* ordered Ta$_{1.5}$Nb$_{1.5}$VN$_{4}$ in P3m1: PBE density of states within about 0.4 eV of the Fermi level 0.132 states/eV per atom